1. amorphous In-Zn oxide (In:Zn = 1:2), O atom (neighbours Zn at 1.93 Å (which has 4 O), Zn at 1.93 Å (4 O), Zn at 1.94 Å (4 O), In at 2.22 Å (6 O)), defect-free, quenched sample 3, 1 eV broadening, energy scale calibrated to ZnO's measured peak: r2SCAN with half a core hole (remark: not checked against measurements; a learned potential made the glass) peak cross-section of the O K-edge absorption (1st of 3 peaks) 0.90 Mb, peak cross-section of the O K-edge absorption (2nd of 3 peaks) 0.97 Mb, peak cross-section of the O K-edge absorption (3rd of 3 peaks) 0.57 Mb
2. gaseous Ni(CO)2(N2), name: dicarbonyl(dinitrogen)nickel: G0W0@ωB97X-D3(BJ)//ωB97X-D3(BJ) (remark: not checked against measurements) binding energy of occupied level 13 (counted from the highest, with levels of like energy grouped) 34.8 eV, binding energy of occupied level 14 (counted from the highest, with levels of like energy grouped) 35.1 eV
3. a-InZnO (In:Zn = 2:1), Zn atom (bonded to 4 O; 2.60 Å from the defect) at interstitial H (charge +1; as a hydroxyl; nearest metals Zn at 2.4 Å, Zn at 2.6 Å, In at 2.7 Å, In at 2.9 Å and In at 2.9 Å): DFT (r2SCAN) (remark: not checked against measurements; a learned potential made the glass; without the cell's charged background, about 0.2 eV higher per unit of positive charge; with the core hole its sign may differ) initial-state Zn 1s binding-energy shift (relative to its element's mean in the defect-free film) 0.42 eV, initial-state Zn 1s binding-energy shift (relative to the same atom without the defect) 0.17 eV
4. α-quartz SiO2(0001) with 9.7 F per nm², etch step (*O)SiF3 + ClF3(g) → *OClF2 + SiF4(g) (ClF3 breaking the last Si-O back bond; once the site has reacted with 1 HF), 1.44 nm² cell: r2SCAN+rVV10 (remark: not checked against measurements) adsorption energy before reaction (negative if bound) -0.30 eV, reaction energy (from the separated reactants to the separated products) 0.01 eV, reaction energy (from the separated reactants to the separated products, at the best site found) -0.26 eV, reaction energy (from the separated reactants to the adsorbed products, before desorption) -0.35 eV
5. fifth transition state in the aqueous cleavage of the Si-O bond of SiF3-OZr(OH)3 (a cluster model of a silicate of Zr) by HF, 3 further explicit waters, etchant at 1 mol/L, associative path; at this point: Si-O breaks: ωB97M-V/SMD//B3LYP-D4 Si-O Wiberg bond order (bond to the leaving group) 0.09, intrinsic atomic orbital charge on the central Si 2.03 e, intrinsic atomic orbital charge on the leaving O -0.83 e
6. Pt(111), with a quarter layer of O in fcc hollows (2×2), Ru atom (in C9H9O3Ru; bonded to 7 C, and to Pt of the surface) of the adsorbed product of the step Ru(dmbd)(CO)3 → C9H9O3Ru* + H* (Ru(dmbd)(CO)3 dissociates at a C-H bond of one of the diene's methyls; dmbd = 2,3-dimethylbutadiene), coverage 0.94 per nm²: r2SCAN ΔSCF on r2SCAN+rVV10 geometries (remark: its lab check passed, but had no case like this; the program warned about the relaxation's electronic state; its calibration, in a metal, may not carry over; the product may have lower forms; less sure for a transition metal in a compound) core-level Ru 3d5/2 binding energy (from the Fermi level, calibrated to one measured line) 280.51 eV
7. polar orthorhombic (Pca21) ZrO2, coherent (nucleation-free) switching through Pbcm, oxygen shifting across the cation planes, (101) film, 0% biaxial strain: DFT (r2SCAN) (remark: the same calculation in r2SCAN+rVV10 missed its lab check; real films switch at far lower fields) intrinsic coercive field from the path's steepest slope (forward) 15.0 MV/cm, intrinsic coercive field from the path's steepest slope (backward) 15.0 MV/cm
8. [La(C2H3O2)(OH)(H2O)7]⁺(aq), capped square antiprismatic, singlet, ligand bound by 1 carboxyl O; ligand, in any protonation state: acetate: B3LYP-D4/C-PCM with no outer waters highest harmonic wavenumber 3839 cm-1
9. a-InGaZnO (In:Ga:Zn = 1:2:1), In atom (with a share of the trapped electrons; neighbours O at 2.13, 2.16, 2.16 and 2.58 Å; nearest metal Zn at 2.59 Å; 2.55 Å from the defect) at an O vacancy holding one H (charge -1; as H on metal; the missing O was bonded to 1 In, 1 Ga and 1 Zn; nearest metals Ga at 1.8 Å, Zn at 2.1 Å, In at 2.6 Å, Zn at 3.0 Å and Ga at 3.2 Å): LAK ΔSCF on r2SCAN geometries (remark: not checked against measurements; a learned potential made the glass; it may ionize in a larger cell; metals trap two of the electrons, and in HSE06 such forms are almost never as stable as charge +1; without the cell's charged background, about 0.2 eV higher per unit of positive charge) core-level In 3d binding-energy shift (relative to its element's mean in the defect-free film) -0.82 eV
10. MoO2Cl2(g) + (5/2) SiH4(g) ⟶ MoSi2(s) + (1/2) SiCl4(g) + 3 H2(g) + 2 H2O(g): optB88-vdW//rev-vdW-DF2 (remark: this method missed its lab check, putting depositions too far uphill) electronic reaction energy -2.16 eV, reaction free energy with each gas at 1 bar (200 °C) -2.80 eV, reaction free energy with each gas at 1 bar (300 °C) -2.97 eV, reaction free energy with each gas at 1 bar (400 °C) -3.16 eV
11. MgO, vacancy-scandium pair (v(Mg)–Sc(Mg)), +1 charge state, total spin 1, close to C2v: hybrid DFT (HSE06) (remark: HSE06, which gave the structure, may spread the hole too far) net spin on all the Mg atoms -0.04 electrons, net spin on all the O atoms 2.04 electrons, net spin on all the Sc atoms 0.00 electrons
12. gaseous CrO2(NMe2)2, name: bis(dimethylamido)dioxochromium: binary-encounter-Bethe (BEB) theory on G0W0 levels//ωB97X-D3(BJ) (remark: not checked against measurements) electron-impact ionization rate coefficient (Maxwellian electrons, kT = 2 eV) 6e-16 m³/s, electron-impact ionization rate coefficient (Maxwellian electrons, kT = 3 eV) 4.5e-15 m³/s, electron-impact ionization rate coefficient (Maxwellian electrons, kT = 5 eV) 2.9e-14 m³/s, electron-impact ionization rate coefficient (Maxwellian electrons, kT = 10 eV) 1.5e-13 m³/s
13. 4H-SiC (#186), defect pair of a vanadium dopant on a silicon site and an aluminum dopant on a silicon site, 4H polytype, charge -1, spin 1/2, on the hexagonal site of Si and the quasi-cubic site of Si, about Cs symmetry, nucleus: V with 4 C at 1.92 to 1.98 Å, part of the defect and with the most spin: DD-PBE0 on HSE06 geometries net spin on the atom (in its Voronoi cell) 0.983 electrons
14. HfZrO4 (#7), tantalum-magnesium pair (Ta(Hf)–Mg(Hf)), ordered alloy, lowest-energy configuration for each charge state: hybrid DFT (HSE06) (remark: the supercell may bias an open shell's anisotropy; not checked against measurements) change in formation energy at a hydrostatic volume change of -1.5% (charge -2, Fermi level at the valence band top) 16 meV, change in formation energy at a hydrostatic volume change of +1.5% (charge -2, Fermi level at the valence band top) -18 meV, change in formation energy at -2% biaxial strain in the (001) plane (charge -2, Fermi level at the valence band top) -89 meV, change in formation energy at +2% biaxial strain in the (001) plane (charge -2, Fermi level at the valence band top) -17 meV, change in formation energy at -1% strain under uniaxial stress along [100] (charge -2, Fermi level at the valence band top) -53 meV, change in formation energy at +1% strain under uniaxial stress along [100] (charge -2, Fermi level at the valence band top) 40 meV
15. glassy Al3O3N, reaction Al-N + H2 → Al-H + H-N of one molecule with one Al-N bond, at one 1.93 Å bond picked for a low product, with the attacked Al bonded to 2 O and 2 N, and the leaving N to 4 Al at angles of 100°, 107° and 107° to the bond, with the molecule beside it, before it reacts: r2SCAN+rVV10 (remark: a learned potential made the glass; other bonds change too) distance from the attacked Al to the leaving N 1.97 Å, distance from the attacked Al to the molecule's attacking H 2.73 Å, distance from the molecule's attacking H to the transferred H 0.76 Å, distance from the leaving N to the transferred H 2.36 Å
16. monoclinic HfO2 (#14), lithium-nitrogen pair (Li(i)–N(O)), charge +1, spin 1/2, on the O site with 3 Hf at a mean 2.08 Å, about C1 symmetry, nucleus: Hf with 6 O at 2.03 to 2.25 Å and 1 N at 2.22 Å, 2.22 Å from the atom with the most spin: DD-PBE0 on HSE06 geometries (remark: this charge is never the stable one; the isotropic part lacks core polarization) isotropic ¹⁷⁷Hf hyperfine coupling a -10.7 MHz, axial ¹⁷⁷Hf hyperfine coupling b (A∥ = a + 2b) 0.75 MHz
17. rock-salt-structured CaO with Ca-site Zn substitution (2 in 16 f.u.), one quasi-random cell, stress-free, space group Fmm2: DFT (PBEsol) (remark: not checked against measurements) lowest zone-center optical phonon (32-atom cell, no LO-TO splitting) 39 cm-1, highest zone-center optical phonon (32-atom cell, no LO-TO splitting) 488 cm-1
18. the reaction CH3N(CH2)CH3* → CH3N(CH)CH3* + H* on Al-terminated D023-ZrAl3(110): harmonic transition-state theory on RPBE//rev-vdW-DF2 log10 of the forward rate constant in s⁻¹ (200 °C) -2.3, log10 of the forward rate constant in s⁻¹ (300 °C) 0.4, log10 of the forward rate constant in s⁻¹ (400 °C) 2.3, log10 of the backward rate constant in s⁻¹ (300 °C, per site at unit coverages) 7.4
19. the reaction CH3CH2OH* → CH3CH2O* + H* on Mo(110) precovered with 1.7 C6H6 per nm², 1.75 nm² cell: RPBE//rev-vdW-DF2 reverse activation barrier from the separately adsorbed products 1.55 eV
20. beta-Ga2O3 (#12), calcium dopant on a gallium site (Ca(Ga)), charge +1, spin 1, on the Ga site with 6 O at a mean 2.00 Å, about C1 symmetry, nucleus: O with 2 Ga at 1.91 to 2.06 Å and 1 Ca at 2.31 Å, with the most spin: hybrid DFT (HSE06) net p spin on the atom (in its PAW sphere) 0.664 electrons
21. Si, cobalt-indium pair (Co(i)–In(Si)), charge 0, spin 1, about C3v symmetry, nucleus: Si with 4 Si at 2.33 to 2.39 Å and 1 Co at 2.46 Å, 2.46 Å from the atom with the most spin, mean of 3 alike: PBEsol on HSE06 geometries (remark: the isotropic part lacks core polarization) isotropic ²⁹Si hyperfine coupling a -1.65 MHz, axial ²⁹Si hyperfine coupling b (A∥ = a + 2b) 1.10 MHz
22. V_As–N complex near the interface of Al2O3 with As-terminated GaAs(001), 0.7 Å inside the GaAs from interface 1, where its top As-terminated (001) surface meets Al2O3: hybrid DFT (HSE06) (remark: one site in one model; includes a wider rearrangement of the stack; the defect moves or rebonds away from this site; not checked against measurements) binding energy (positive if bound) relative to a free N atom (Fermi level at mid-gap of GaAs) 6.53 eV, binding energy (positive if bound) relative to a free N atom (Fermi level at the CBM of GaAs) 5.90 eV
23. pristine AlN(10-10), C atom (in C4H12N2Sn; bonded to 3 H and N; C-N 1.47 Å; one of 2 alike) of reacted Sn(NMe2)4 (split into C4H12N2Sn (on Al and N), C2H6N (on Al and N) and C2H6N (on Al)), θ = 0.59 nm⁻²: r2SCAN on r2SCAN+rVV10 geometries (remark: other products may be lower) Bader charge of C (ground state) 0.34 e, Bader charge of C (with the core hole, counting its charge) -0.79 e, adsorbate's gain of Bader electrons with the core hole (which overstates the charge transfer) 0.18, range of the initial-state C 1s shifts over the like atoms (highest less lowest) 0.25 eV
24. AlH2Cl* → AlHCl* + H* on η2-CuAl(001) (Al/Cu-terminated, axis convention b < c < a): harmonic transition-state theory on rev-vdW-DF2 (remark: this method missed its lab check on barriers) log10 of the forward rate constant in s⁻¹ (200 °C) 6.1, log10 of the forward rate constant in s⁻¹ (300 °C) 7.3, log10 of the forward rate constant in s⁻¹ (400 °C) 8.2, log10 of the backward rate constant in s⁻¹ (300 °C, per site at unit coverages) 8.2, log10 of the reaction probability per collision from the gas (300 °C) 0.0
25. amorphous Si-O-C network in which 9% of the atoms are C and none are H (model stoichiometry Si42C10O64), reaction Si-O + HBr → Si-Br + H-O of one molecule with one Si-O bond, in the product formed at one typical bond 1.67 Å long, which had 3 O and 1 C around the attacked silicon and 2 Si around the outgoing oxygen at 131° to the bond: r2SCAN+rVV10 (remark: the glass is a bond-switching model) Bader charge of the attacked Si 3.01 e, Bader charge of the leaving O -1.50 e, Bader charge of the molecule's Br -0.67 e, Bader charge of the transferred H 0.67 e
26. gas-phase reaction [Sr(OEt)2]2 → 2 Sr(OEt)2: a collision-limit estimate on ωB97M-V//PBE0-D3(BJ) (remark: not checked against measurements) log10 of an upper bound on the high-pressure rate constant in s⁻¹ (200 °C) -7.1, log10 of an upper bound on the high-pressure rate constant in s⁻¹ (300 °C) -2.3, log10 of an upper bound on the high-pressure rate constant in s⁻¹ (400 °C) 1.0
27. parallel bilayer of CdI2-type ZnBr2 on GaSe in AbbA CaB stacking, sites labeled bottom to top, uppercase for anions and lowercase for cations, strained to the same lattice parameter: r2SCAN+rVV10 (remark: not checked against measurements) energy relative to AbbA BcA stacking 1.63 meV per unit cell, interlayer spacing between the facing atomic planes 3.318 Å, electrostatic potential step (vacuum above minus below) 87.1 mV, interlayer breathing mode of rigid layers 25.6 cm-1, electron transfer from the lower layer to the upper -2.27 ×10¹² cm⁻²
28. clean Si-Co-Si trilayer-terminated CoSi2(111), Cl atom (bonded to P; one of 3 alike) of intact adsorbed PCl3, θ = 0.91 nm⁻²: r2SCAN ΔSCF on r2SCAN+rVV10 geometries (remark: its lab check passed, but had no case like this; at best metastable, as a reacted form is lower) core-level Cl 2p3/2 binding energy (from the Fermi level, calibrated to one measured line) 199.01 eV
29. O-site vacancy near the SiO2 (nitrided)/SiC (4H, polar faces) interface, 0.4 Å into the amorphous SiO2 from interface 1, the Si face, (0001), of 4H-SiC against nitrided SiO2, total charge 0, reaction: Si-Si + NH3 → Si-NH2 + H-Si: HSE06 + transition-state theory with a kT/h prefactor (remark: one path at one site in one model; an end point may not be fully relaxed; may include a change elsewhere in the stack; more than one step, with one saddle converged; not checked against measurements) log10 of the zero-point-corrected reverse rate per second (at 125 °C) -3.2, log10 of the zero-point-corrected reverse rate per second (at 400 °C) 3.6
30. breakdown of surface-bound SiI3CH3 to adsorbed CH3 and SiI3 fragments on (010)-oriented ScSi (Sc/Si surface termination, unit cell edges c < a < b): harmonic transition-state theory on rev-vdW-DF2 (remark: this method missed its lab check on barriers; it probably has a faster way to split; only an estimate, as no saddle converged; a reactant or product has no intact minimum) log10 of the backward rate constant in s⁻¹ (300 °C, per site at unit coverages) -5.4
31. a Si vacancy with added 4 H near the interface of amorphous SiO2 on amorphous InGaZnO4, 1.8 Å into the amorphous SiO2 from interface 1: HISS (remark: one site in one model; shallow levels aren't counted; includes a wider rearrangement of the stack) stable charge with the Fermi level at the VBM of amorphous InGaZnO4 2 e, stable charge with the Fermi level at the CBM of amorphous InGaZnO4 0.00 e
32. Ge dangling bond back-bonded to three Ge atoms, plus added OH, near the HfO2/Ge(001) interface, 0.6 Å inside the Ge from interface 2, where its bottom (001) surface meets HfO2: hybrid DFT (HSE06) (remark: one site in one model; the site was built around H, so may be tight; a lower structure may be missing; the passivant also bonds to other atoms; not checked against measurements) binding energy (positive if bound) relative to a free OH radical (charge -1 before and after) 2.56 eV